DFT results

formula & symmetry & system & functional & remark & result \\
\hline
ordered Hf$_{0.5}$Zr$_{0.5}$O$_2$ & Pc & N substituting for O, O site, CN = 2 Hf + 2 Zr, ⟨d⟩ = 2.19 Å, M = 0 μB (q = +7) and 1 μB (q = +6), metastable geometry for q = +6 & r2SCAN meta-GGA & it has rearranged away from the named sites; one charge is never the lowest (negative U); an unsure charge correction; a lower structure may be missing; the host also self-traps holes; such barriers missed their lab check, and real ones can be far lower & E$_b$,p (classical, CC diagram, q = +6 before capture) 0.81 eV \\
baddeleyite (ZrO$_2$) & - & As substituting for O, on O bonded to 4 Zr at 2.21 Å on average, magnetization 0 μB per cell at charge +3 and 1 μB per cell at charge +2, not the lowest-energy form at charge +2 & DD-r2SCAN & it has rearranged away from the named sites; one charge is never the lowest (negative U); from an extrapolated curve; such barriers missed their lab check, and real ones can be far lower & classical barrier for electron capture at charge state +3 (configuration-coordinate diagram) 0.05 eV; E$_b$ (Marcus), electron capture, q = +3 0.02 eV \\
gallium arsenide (GaAs) & - & Cl substituting for As, M$_{tot}$ = 1 μ_B at q = +1, M$_{tot}$ = 0 μ_B at q = 0 & DD-r2SCAN & one charge is never the lowest (negative U); one vibration describes it poorly; such barriers missed their lab check, and real ones can be far lower & classical barrier for electron capture at charge state +1 (configuration-coordinate diagram) 0.23 eV \\
β-Si$_3$N$_4$ & - & defect pair of the O interstitial and the O interstitial, M$_{tot}$ = 1 μ_B at q = -1, M$_{tot}$ = 0 μ_B at q = -2 & HSE06 hybrid DFT & such barriers missed their lab check, and real ones can be far lower & classical barrier for electron capture at charge state -1 (configuration-coordinate diagram) 1.03 eV; E$_b$ (Marcus), electron capture, q = -1 0.51 eV; non-radiative hole-capture barrier by Marcus theory, starting from charge state -2 0.16 eV \\
bixbyite In$_2$O$_3$ & - & defect pair of Mo substituting for In and an In-site vacancy, 6-fold O-coordinated In site (mean distance 2.19 Å) and 6-fold O-coordinated In site (mean distance 2.19 Å), total magnetic moment 0 μB for q = +2 and 1 μB for q = +1, metastable configuration for q = +1 & HISS & one charge is never the lowest (negative U); the host also self-traps holes; such barriers missed their lab check, and real ones can be far lower & E$_b$,p (classical, CC diagram, q = +1 before capture) 0.38 eV; non-radiative hole-capture barrier by Marcus theory, starting from charge state +1 0.20 eV \\
monoclinic Ga$_2$O$_3$ & - & defect pair of N substituting for O and an O-site vacancy, 4-fold Ga-coordinated O site (mean distance 2.01 Å) and 3-fold Ga-coordinated O site (mean distance 1.87 Å), total magnetic moment 1 μB for q = +2 and 0 μB for q = +1, metastable configuration for q = +1 & HISS & the host also self-traps holes; such barriers missed their lab check, and real ones can be far lower & E$_b$,p (classical, CC diagram, q = +1 before capture) 0.74 eV; non-radiative hole-capture barrier by Marcus theory, starting from charge state +1 0.66 eV \\
anatase TiO$_2$ & - & Ti-site vacancy, M$_{tot}$ = 0 μ_B at q = -2, M$_{tot}$ = 1 μ_B at q = -3, metastable state at q = -2 & HSE06 hybrid DFT & one charge is never the lowest (negative U); a lower electronic state was found; one vibration describes it poorly; from an extrapolated curve; such barriers missed their lab check, and real ones can be far lower & classical barrier for electron capture at charge state -2 (configuration-coordinate diagram) 0.56 eV; E$_b$ (Marcus), electron capture, q = -2 0.14 eV \\
tetragonal SrTiO$_3$ & - & Co substituting for Ti, M$_{tot}$ = 2 μ_B at q = +1, M$_{tot}$ = 1 μ_B at q = 0 & r2SCAN meta-GGA & the same atoms are lower as another defect; the spin is unsure; depends on the cell's size; may include a distortion of the host itself; from an extrapolated curve; such barriers missed their lab check, and real ones can be far lower & classical barrier for electron capture at charge state +1 (configuration-coordinate diagram) 0.54 eV; E$_b$ (Marcus), electron capture, q = +1 0.58 eV; non-radiative hole-capture barrier by Marcus theory, starting from charge state 0 0.08 eV \\